DFT results

Nb6BiSb [Pm-3]
functional: r2SCAN
ΔHf: -0.20 eV atom⁻¹

WS2, two-dimensional crystal, under an in-plane biaxial strain of +1.2%
functional: LDA
ionization potential: 5.99 eV